DFT results

TaNbO5 [Pmm2, No. 25], under +1.8% shear between [010] and [100] | PET-MAD-S 1.6+D3(BJ) (machine-learned potential) | strain energy 0.244 meV/atom | shear stress 0.326 GPa